PET-OMAD-S (machine-learned potential) predicts that γ-MoC (P-6m2) has a V/N of 10.2 Å³/atom.